Calculations on orthorhombic Cl4O4ScV3 (space group Fmm2, #42) with rVV10 yield a heat of formation of -2.3 eV atom⁻¹. Calculations on cubic RhSr2 (space group Fm-3m, #225) with N12 yield a heat of formation of 0.1 eV atom⁻¹. With r²SCAN+SOC, we obtain for Sc3Cu4Si2 (space group P-62m) a heat of formation of -0.6 eV atom⁻¹. Calculations on rhombohedral ordered Rb0.8K0.2H (space group R-3m, #166) with r²SCAN+D4 yield a heat of formation of -0.3 eV atom⁻¹.